Compound	Symmetry	Case	Functional	Remark	Result
W3Al	Immm	-	PW91	-	D(E) averaged from about 0.4 eV below to about 0.4 eV above E_F 0.617 states/eV per atom
tetratin triphosphide	R-3m, No. 166	-	GGA-PBEsol	doubtful	D(E) averaged from about 0.4 eV below to about 0.4 eV above E_F 0.322 states/eV per atom
cubic Laves phase HfZn2	-	neutral missing Zn atom, supercell of 24 atoms	rev-vdW-DF2	doubtful	D(E) averaged from about 0.4 eV below to about 0.4 eV above E_F 0.954 states/eV per atom
Fe2Pt3Co3	P-4m2, No. 115	neutral missing Co atom (next to 4 Co, 4 Fe and 4 Pt), supercell of 32 atoms	GGA-PBE	-	D(E) averaged from about 0.4 eV below to about 0.4 eV above E_F 0.952 states/eV per atom; spin polarization near the Fermi level -49.54 %; net spin magnetisation per cell 47.22 μ_B; largest local magnetic moment (spin contribution) 3.006 μ_B
ThNi2Ge2	I4/mmm	Ga substituting for Ge, under +0.75% of biaxial strain in the (001) plane (on the ordered crystal's own axes), 1 in 10	GGA-PBEsol	-	D(E) averaged from about 0.4 eV below to about 0.4 eV above E_F 0.702 states/eV per atom
rhombohedral bismuth	R-3m, No. 166	Pb on a lattice site, 6.25% Pb doping	r2SCAN+rVV10	doubtful	D(E) averaged from about 0.4 eV below to about 0.4 eV above E_F 0.259 states/eV per atom
Ni5Au7AgIn3	Amm2, No. 38	substitutional Ga impurity at the In site (next to 10 Au and 2 Ni), substituted fraction x = 1/6	GGA-PBE	-	D(E) averaged from about 0.4 eV below to about 0.4 eV above E_F 0.628 states/eV per atom
Mg2AlIn	P2/m	Si substituting for Al, 1 in 8	GGA-PBEsol	-	D(E) averaged from about 0.4 eV below to about 0.4 eV above E_F 0.410 states/eV per atom
Au3CuSn4	P2/m, No. 10	-	BLYP	-	D(E) averaged from about 0.4 eV below to about 0.4 eV above E_F 0.348 states/eV per atom
MoHf2C3	P63mc, No. 186	substitutional N impurity at the C site (next to 1 Hf and 3 Mo), 16.7% N doping	GGA-PBEsol	doubtful: the average over energy may be far from the value at the Fermi level itself, and can even change the other way	D(E) averaged from about 0.4 eV below to about 0.4 eV above E_F 0.640 states/eV per atom
CuIr	P4/mmm, No. 123	-	GGA-PBE	-	D(E) averaged from about 0.4 eV below to about 0.4 eV above E_F 1.373 states/eV per atom; free-carrier plasma energy averaged over all directions 7.376 eV; intraband plasma energy for polarisation parallel to the basal plane 8.046 eV; ħω_p,c 5.811 eV; (ρλ)_avg over directions 4.463 10⁻¹⁶ Ω m²; in-plane ρ_0 × λ (⊥ c) 3.977 10⁻¹⁶ Ω m²
Ag2NiSn	P4/nmm, No. 129	substitutional Cd impurity at the Ag site (13-fold site), 25% Cd doping	WC	-	D(E) averaged from about 0.4 eV below to about 0.4 eV above E_F 0.423 states/eV per atom
CaNiGeH	P4/nmm, No. 129	substitutional Ga impurity at the Ge site, 12.5% Ga doping	GGA-PBE	-	D(E) averaged from about 0.4 eV below to about 0.4 eV above E_F 0.381 states/eV per atom
CuTi2S4	I41/amd, No. 141	-	GFN1-xTB (tight binding)	-	D(E) averaged from about 0.4 eV below to about 0.4 eV above E_F 1.010 states/eV per atom
Pt6TiSi2	P3, No. 143	-	r²SCAN	-	D(E) averaged from about 0.4 eV below to about 0.4 eV above E_F 0.235 states/eV per atom
WMoTe4	Pmn21, No. 31	-	rev-vdW-DF2	-	D(E) averaged from about 0.4 eV below to about 0.4 eV above E_F 0.303 states/eV per atom